{"compound": "SrMg2Ga2N4", "space_group": "P4/m", "system": "(110) surface", "method": "r²SCAN", "surface energy γ [J m-2]": 1.26}
{"compound": "N5TiY4", "space_group": "Immm", "method": "r²SCAN", "calculated density [g/cm³]": 5.82, "decomposition energy (negative if stable) [meV atom⁻¹]": 113, "E_coh per atom [eV atom⁻¹]": 6.35, "D(E_F) [per eV per atom]": 0.21}
{"compound": "TiAuGa2", "space_group": "P4/mmm", "system": "(111) surface", "method": "RPBE", "remark": "on (111), next to Ga and Ti", "RPBE dissociative adsorption energy of H2 (adjacent fragments) [eV]": 0.08}
{"compound": "K2SeO3", "space_group": "P-3", "system": "(0001) surface", "method": "r2SCAN+rVV10", "surface energy γ [J m-2]": 0.35}
{"compound": "AlCo2Si2", "space_group": "P-3m1", "method": "derived from r2SCAN, and from the RPA on the lowest face (on RPBE's orbitals, with r2SCAN's relaxation)", "Rice–Thomson ratio μb/γ (b = atomic spacing, γ = RPA surface energy)": 14.1}
{"compound": "C3TaTi2(1 3 0) surface", "space_group": "Immm", "method": "r²SCAN", "remark": "on (130), O next to Ta, H to C and Ta", "energy barrier for H2O dissociation from the molecularly adsorbed state (r²SCAN) [eV]": 0.53, "r²SCAN transition state energy for dissociative chemisorption of H2O [eV]": -0.14}
{"compound": "Au2GeHgS3Se", "space_group": "Cm", "method": "HSE06", "atomic volume [Å^3/atom]": 25.5}
{"compound": "Tc3Ni7", "space_group": "C2/m", "method": "r²SCAN", "calculated density [g/cm³]": 10.02, "decomposition energy (negative if stable) [meV atom⁻¹]": 119, "E_coh per atom [eV atom⁻¹]": 5.06, "D(E_F) [per eV per atom]": 1.05}
{"compound": "CePd2Sn2", "space_group": "P21/m", "method": "r²SCAN", "atomic volume [Å^3/atom]": 22.5}
{"compound": "ZnNi9O10", "space_group": "P-1", "system": "neutral O vacancy, O-rich", "method": "r2SCAN+U", "ΔE_f [eV]": 4.64}
{"compound": "Al7B16Bi8MnO48(2 0 1) surface", "space_group": "C2", "method": "r²SCAN", "surface energy γ [J m-2]": 0.92}
{"compound": "FeAlO3", "space_group": "R-3", "observed": "FeAlO3 (orthorhombic, Pna21): saturation moment per atom 0.08 μB (powder, approximate, spontaneous magnetization per Fe)", "method": "HSE06", "net magnetic moment μ [Bohr magnetons per atom]": 0.00}
{"compound": "Hf3Se2", "space_group": "I4/mmm", "method": "r²SCAN", "calculated density [g/cm³]": 10.55, "decomposition energy (negative if stable) [meV atom⁻¹]": 25, "E_coh per atom [eV atom⁻¹]": 5.95, "D(E_F) [per eV per atom]": 0.29}
{"compound": "Ga3Mg4Pd(1 0 3) surface", "space_group": "Pmm2", "method": "r²SCAN", "surface energy γ [J m-2]": 0.89}
{"compound": "Y6MgFe2", "space_group": "Immm", "method": "r²SCAN", "atomic volume [Å^3/atom]": 26.9}
{"compound": "LaMnSi2", "space_group": "Cmcm", "system": "(010) surface", "method": "r²SCAN", "surface energy γ [J m-2]": 1.47}
{"compound": "CN3Zr4(01-15) surface", "space_group": "R-3m", "method": "r2SCAN+rVV10", "electron work function [eV]": 3.07}
{"compound": "titanium nitrate(0 1 1) surface", "space_group": "P21/c", "method": "r2SCAN+rVV10", "ionisation energy [eV]": 9.04}
{"compound": "Br12NiSc7", "space_group": "R-3", "method": "r2SCAN+rVV10", "remark": "the magnetic order is undecided", "net magnetic moment μ [Bohr magnetons per atom]": 0.05}
{"compound": "CdHg2SSe2", "space_group": "Cmc21", "method": "r2SCAN+rVV10", "atomic volume [Å^3/atom]": 27.6}
{"compound": "BiS3Sb", "space_group": "Pnma", "method": "r2SCAN+rVV10", "hydrogenic acceptor ionization energy E_A [meV]": 9.2, "effective Bohr radius of a hydrogenic acceptor [Å]": 13.1, "hydrogenic donor binding energy [meV]": 1.4, "effective Bohr radius of a hydrogenic donor [Å]": 88.4, "static dielectric constant for point-charge screening": 61.2}
{"compound": "C16IrNb8Ta7(0 1 -3) surface", "space_group": "P-1", "method": "r²SCAN", "surface energy γ [J m-2]": 1.55}
{"compound": "Al4Mn3Ru(0 1 1) surface", "space_group": "Pmma", "method": "r²SCAN", "surface energy γ [J m-2]": 2.01}
{"compound": "Bi2In5Te", "space_group": "Cm", "method": "r2SCAN+rVV10", "net magnetic moment μ [Bohr magnetons per atom]": 0.00}
{"compound": "HgCd5O6", "space_group": "C2/m", "method": "HSE06", "computed band gap [eV]": 0.27}
{"compound": "Ga2SiTe", "space_group": "I-42d", "method": "r2SCAN+rVV10", "atomic volume [Å^3/atom]": 25.5}
{"compound": "Ag2AuSr", "space_group": "I4/mmm", "method": "r2SCAN-L", "calculated density [g/cm³]": 9.14, "D(E_F) [per eV per atom]": 0.37}
{"compound": "CuIn2PSe2", "space_group": "Cc", "method": "HSE06", "formation energy [eV atom⁻¹]": -0.50}
{"compound": "O40S8Ti7V", "space_group": "P1", "method": "r²SCAN", "formation energy [eV atom⁻¹]": -2.18}
{"compound": "CuBe2GaS4", "space_group": "I-4", "method": "r²SCAN", "atomic volume [Å^3/atom]": 16.3}
{"compound": "GaGe2U", "space_group": "P4/mmm", "method": "r²SCAN", "formation energy [eV atom⁻¹]": -0.37}
{"compound": "ordered Sr0.25Ca0.75O", "space_group": "Pm-3m", "method": "HSE06", "computed band gap [eV]": 5.02}